Na5GaGe2 (P2_1/m); DFT-PBEsol; average volume per atom: 26 Å³ per atom
Sc6As3SeS2 (C2/m), neutral V_{Sc} (next to 3 As and 3 S), supercell of 36 atoms; DFT-HSE06; density of states within about 0.4 eV of the Fermi energy: 0.260 states/eV per atom
Ba3Pd4Au4 (I-42m), neutral H_{i}, 33-site supercell, all Δμ = 0 relative to the elemental phases; r²SCAN+SOC (remark: doubtful: it includes the strain energy of another functional's geometry); formation energy E_f: 0.0 eV
Mo2V2S5Se3 (P1), Sc substituting for Mo (next to 3 S and 3 Se), 1 in 4; rVV10; density of states within about 0.4 eV of the Fermi energy: 0.629 states/eV per atom; DOS spin polarization near EF: 2.71 %; net spin magnetic moment per cell: 0.533 μ_B; maximum spin magnetic moment on a single atom: 0.150 μ_B